ZrZn (Pm-3m); OFR2; density of states within about 0.2 eV of the Fermi level: 0.265 states/eV per atom; resistivity times mean free path, ρλ (mean over directions): 63.52 10⁻¹⁶ Ω m²
Sc2SbBi (P63/mmc), +1.5% biaxial strain in the (0001) plane, other dimensions held; r2SCAN meta-GGA; density of states within about 0.2 eV of the Fermi level: 0.184 states/eV per atom; energy relative to the unstrained cell: 5.300 meV/atom; mean in-plane stress, positive in tension: 2.079 GPa
D019 WIr3 (P63/mmc); r2SCAN meta-GGA (remark: doubtful); density of states within about 0.2 eV of the Fermi level: 0.498 states/eV per atom
IrPdCuGa (F-43m), -1% biaxial strain in the (001) plane; DFT (PBEsol); density of states within about 0.2 eV of the Fermi level: 0.348 states/eV per atom; mean Fermi velocity: 5.694 10⁵ m/s; energy relative to the unstrained cell: 1.298 meV/atom; mean in-plane stress, positive in tension: -1.591 GPa
Y$_{3}$LiNiCuAl$_{3}$ (No. 174); MS2; density of states within about 0.2 eV of the Fermi level: 0.812 states/eV per atom
ZrCo3B (Pm-3m), on the lattice of ZrRh3B; HSE12s; density of states within about 0.2 eV of the Fermi level: 0.393 states/eV per atom; spin polarisation near the Fermi level: -31.13 %; largest spin moment on one atom: 2.331 μB
NbWVC$_{3}$ (No. 8); optB88-vdW; density of states within about 0.2 eV of the Fermi level: 0.632 states/eV per atom
Ti$_{4}$MoAl$_{3}$ (No. 123); HSE06 hybrid DFT; density of states within about 0.2 eV of the Fermi level: 0.415 states/eV per atom